Calculated properties

r2SCAN predicts that Mg3Zr2TaZn3Sn3 (P-1) (P-1 order with 44% unlike pairs) has an electronic density of states near the Fermi level (within about 0.4 eV) of 0.410 states/eV per atom and a total energy with respect to the P-1 configuration with 67% unlike-atom pairs of -3.867 meV per atom.

PBEsol predicts that Cu9Mn2Sb (P4/mmm) (lattice parameters set to Mn2Ni9Sb values) has an electronic density of states near the Fermi level (within about 0.4 eV) of 0.552 states/eV per atom, a spin polarization near the Fermi level of -45.73 % and a maximum site-projected spin moment of 3.330 Bohr magnetons.

r2SCAN gives RuW5Ti6 (Immm) an electronic density of states near the Fermi level (within about 0.4 eV) of 1.241 states/eV per atom.

r2SCAN-L gives Al6Cu2MoNb3 (P3m1) (under +4.5% shear between [11-20] and [0001]) an electronic density of states near the Fermi level (within about 0.4 eV) of 0.340 states/eV per atom.

PBEsol predicts that Ti3GaN2 (P63/mmc) has an electronic density of states near the Fermi level (within about 0.4 eV) of 0.472 states/eV per atom, a G_Hill of 130.9 GPa, a Hill-averaged Young's modulus of 321.0 GPa, a C11 of 363.8 GPa, a C12 of 88.82 GPa and a C13 of 129.8 GPa.

r2SCAN predicts that ZrTi3N2 (Imma) has an electronic density of states near the Fermi level (within about 0.4 eV) of 0.486 states/eV per atom.

PBEsol gives Ti6ZnSn (P4/mmm) (-1% uniaxial strain along [001]) an electronic density of states near the Fermi level (within about 0.4 eV) of 1.287 states/eV per atom, an energy relative to the unstrained structure of 0.535 meV per atom and a uniaxial stress (tension positive) of -0.733 GPa.

LAK predicts that Al2W3Ti3C4 (P3m1) (-0.8% [0001] uniaxial strain) has an electronic density of states near the Fermi level (within about 0.4 eV) of 0.362 states/eV per atom.

PBEsol gives Zn3Cr (I4/mmm) (↑↓↑↓ spin stacking of (100) planes) an electronic density of states near the Fermi level (within about 0.4 eV) of 0.738 states/eV per atom, a maximum site-projected spin moment of 2.728 Bohr magnetons and an E − E(FM start) of 150.8 meV per Cr atom.

vdW-DF3-opt2 predicts that Hf2NiCu3AlGa (P3m1) (at 2.5 GPa) has an electronic density of states near the Fermi level (within about 0.4 eV) of 0.433 states/eV per atom.

BEEF-vdW gives Pd4In3 (R-3) an electronic density of states near the Fermi level (within about 0.4 eV) of 0.383 states/eV per atom.

r2SCAN gives Pt2Mn (I41/amd) an electronic density of states near the Fermi level (within about 0.4 eV) of 0.492 states/eV per atom and a maximum site-projected spin moment of 3.992 Bohr magnetons.

HSE06 gives Au3Pt5Co2Fe2 (Cm) an electronic density of states near the Fermi level (within about 0.4 eV) of 0.307 states/eV per atom, a spin polarization near the Fermi level of -31.81 % and a maximum site-projected spin moment of 3.624 Bohr magnetons.

r2SCAN-L predicts that HfTa3O8 (Pmmm) (remark: doubtful: the cells may differ in a second way, such as a distortion that only some of them made, so their differences needn't come from the stated change) has an electronic density of states near the Fermi level (within about 0.4 eV) of 0.925 states/eV per atom.

LDA predicts that Sc9Al3N2 (P-3m1) (at 12 GPa) (remark: doubtful: the average over energy may be far from the value at the Fermi level itself, and can even change the other way) has an electronic density of states near the Fermi level (within about 0.4 eV) of 0.700 states/eV per atom.

r2SCAN predicts that ordered Hf0.25Zr0.25Ti0.5NbGe (Amm2) (P = 16 GPa) has an electronic density of states near the Fermi level (within about 0.4 eV) of 0.465 states/eV per atom.

WC predicts that PbTi2KO6 (C2/c) has an electronic density of states near the Fermi level (within about 0.4 eV) of 0.207 states/eV per atom.

PBEsol predicts that YbRuS3 (Pnma) (remark: doubtful: the cells may be in different spin or electronic states, so their differences needn't come from the stated change) has an electronic density of states near the Fermi level (within about 0.4 eV) of 2.214 states/eV per atom.

PBEsol gives manganese aluminum (Pm-3m) (parallel magnetic moments) an electronic density of states near the Fermi level (within about 0.4 eV) of 0.979 states/eV per atom, a spin polarization near the Fermi level of -75.44 % and a maximum site-projected spin moment of 1.813 Bohr magnetons. Experimentally, MnAl (τ, P4/mmm) has an ordered moment of 1.94 μB (for Mn).

PBEsol predicts that Pd3Ni3Ag2AuIn6 (R3) has an electronic density of states near the Fermi level (within about 0.4 eV) of 0.489 states/eV per atom.

PBEsol+SOC predicts that CaPbCu4O6 (Pmm2) has an electronic density of states near the Fermi level (within about 0.4 eV) of 0.322 states/eV per atom.

LDA predicts that Pt3MnLa2As4 (P-4m2) (spin-polarized, FM) has an electronic density of states near the Fermi level (within about 0.4 eV) of 0.520 states/eV per atom, a spin polarization near the Fermi level of -30.39 % and a maximum site-projected spin moment of 3.254 Bohr magnetons.

PBEsol predicts that TiFeIrZn (F-43m) (spins tetrahedral) has an electronic density of states near the Fermi level (within about 0.4 eV) of 1.116 states/eV per atom, a maximum site-projected spin moment of 0.503 Bohr magnetons and an energy relative to the FM-initialized state of 44.68 meV per Fe atom.

rev-vdW-DF2 predicts that TaRu6Al5 (Cmmm) has an electronic density of states near the Fermi level (within about 0.4 eV) of 0.632 states/eV per atom.